PBE predicts that a sheet of HfSTe (remark: doubtful) has a valence band maximum below the vacuum level of 5.37 eV.